Simulation summary

Calculations on Ti3P-type Nb3Si with r²SCAN yield a number of 4d electrons per niobium atom in filled states of 4.2, a Nb 4d-band center vs. E_F (occupied states) of -2.06 eV, a number of 3p electrons per silicon atom in filled states of 2.9 and a Si 3p-band center vs. E_F (occupied states) of -3.39 eV.
Calculations on hexagonal Mg2Al (space group P-62m) with r²SCAN yield a spectral width of the indefinite-permittivity range of 0.00 eV and an interband ε_2 averaged over 800–2500 nm of 56.